Calculated properties

A (001) film of FeCoNi intermetallic (about 11 Å thick, orientation given in the ordered crystal's axes, with manganese in place of the outermost iron) was studied in r2SCAN meta-GGA, where its vacuum work function equals 3.89 eV. The (11-20) surface of Au3AgZn4 intermetallic (space group R-3m) (11.0 Å thick) was studied in HSE06 hybrid DFT, where its vacuum work function equals 4.62 eV. The (11-20) surface of Au2InSn (space group R3m) (5.9 Å film) was studied in DFT (PBEsol), where its vacuum work function equals 4.39 eV. Within HSE06 hybrid DFT, the (001) surface of Ru5Pt4 (space group I4/mmm) (3.8 Å film) is found to have a vacuum work function of 5.40 eV. The (100) surface of MgHf2Ni2 intermetallic (space group P4/mbm) (3.6 Å thick) was studied in DFT (PBEsol), where its vacuum work function equals 3.66 eV. The (110) surface of Ti2GeSi3 (space group Pmm2) (9.0 Å film) was studied in rev-vdW-DF2, where its vacuum work function equals 4.18 eV. The (010) surface of Zr2Ti2C3 (space group C2/m) (8.1 Å film) was studied in HSE06 hybrid DFT, where its vacuum work function equals 3.05 eV. Within HSE12s, the (110) surface of Mg3La4Sc intermetallic (space group P4/mmm) (13.7 Å thick) (remark: doubtful: the cells may differ in a second way, such as a distortion that only some of them made, so their differences needn't come from the stated change) is found to have a vacuum work function of 3.03 eV. Within r2SCAN meta-GGA, a (10-10) film of Ni2Zn2Ge (about 14 Å thick (on the ordered crystal's own axes), with Pd for the outermost Ni) is found to have a vacuum work function of 4.41 eV. A (110) film of BaSr2Zn intermetallic (about 8 Å thick, orientation given in the ordered crystal's axes, with potassium in place of the outermost barium) was studied in HSE06 hybrid DFT, where its vacuum work function equals 2.51 eV. Within r2SCAN+D3(BJ), a sheet of vanadium tin selenide VSn2Se6 (space group R-3) (1L) is found to have a vacuum work function of 5.98 eV. Within r2SCAN+SOC, the (110) surface of ZrTa2Nb3 intermetallic (space group P4/mmm) (4.7 Å thick) is found to have a vacuum work function of 4.40 eV. The (100) surface of Ge11C (space group C2) (4.1 Å thick) was studied in r2SCAN meta-GGA (remark: doubtful), where its vacuum work function equals 4.69 eV. The (001) surface of Mn5Ga6 intermetallic (space group Immm) (11.8 Å thick) was studied in HSE06 hybrid DFT, where its vacuum work function equals 4.29 eV. The (11-20) surface of 6R-calcium disilicide (space group R-3m) (7.7 Å thick) was studied in r2SCAN meta-GGA (remark: doubtful), where its vacuum work function equals 3.59 eV. Within r2SCAN meta-GGA, a (111) film of CmPd3 (about 7 Å thick, with Pb for the outermost Cm) is found to have a vacuum work function of 4.40 eV. A (001) film of Ta2Pt4Ni3 intermetallic (slab thickness of about 8 Å, surface indexed in the ordered cell) was studied in v2-sregTM, where its vacuum work function equals 4.92 eV. Within TM, a (10-10) film of ScPtSn intermetallic (≈8 Å thick, Pt → Pd substitution at the outermost Pt sites) is found to have a vacuum work function of 4.55 eV. Within DFT-LDA, the (001) surface of Ru4Ni intermetallic (space group Immm) (19.6 Å thick) is found to have a vacuum work function of 4.78 eV. Within MS1, the (10-10) surface of YScPd2Ga2 intermetallic (space group P-3m1) (11.4 Å thick) is found to have a vacuum work function of 4.39 eV. The (001) surface of Au4Cu4Ge (space group I4/mmm) (5.7 Å film) was studied in rev-vdW-DF2, where its vacuum work function equals 4.92 eV. The (110) surface of titanium tantalum niobium carbide TiTa2NbC4 (space group P4mm) (6.6 Å thick) was studied in BEEF-vdW (remark: doubtful), where its vacuum work function equals 3.65 eV. Within DFT (PBEsol), the (100) surface of Hf2Au3 intermetallic (space group P4/nmm) (5.3 Å thick) is found to have a vacuum work function of 4.16 eV. Within r2SCAN meta-GGA, the (001) surface of IrN2 (space group P21/c) (6.9 Å film) is found to have a vacuum work function of 4.66 eV. Within v2-sregTM, the (110) surface of MgZrCo2 intermetallic (space group Fm-3m) (8.6 Å thick) is found to have a vacuum work function of 4.17 eV. Within DFT (PBEsol), the (11-20) surface of copper titanium germanide CuTiGe (space group P63mc) (6.1 Å thick) is found to have a vacuum work function of 4.56 eV. The (001) surface of zirconium nickel silicide ZrNiSi (space group P4/nmm) (12.7 Å thick) was studied in DFT-LDA, where its vacuum work function equals 3.31 eV. Within vdW-DF3-opt2, the (10-10) surface of MgZn2-type KAg2 (14.9 Å thick) is found to have a vacuum work function of 2.63 eV. The (10-10) surface of dihafnium selenide (Hf2Se) (space group P63/mmc) (11.8 Å thick) was studied in HSE06 hybrid DFT, where its vacuum work function equals 4.03 eV. The (010) surface of Ti6RuCu5 intermetallic (space group Cmm2) (6.5 Å thick) was studied in r2SCAN meta-GGA, where its vacuum work function equals 4.23 eV. Within HSE06 hybrid DFT, a (110) film of MnNi2Al3 intermetallic (≈8 Å thick, Al → Ga substitution at the outermost Al sites) is found to have a vacuum work function of 4.76 eV. Within HSE06 hybrid DFT, the (110) surface of AgInBi intermetallic (space group F-43m) (4.8 Å thick) (remark: doubtful) is found to have a vacuum work function of 4.19 eV.